{"formula": "Pd3Se2", "sg": "Cmcm", "case": "(100) surface, 7.1 Å film", "xc": "r2SCAN+SOC", "vacuum work function [eV]": 5.01}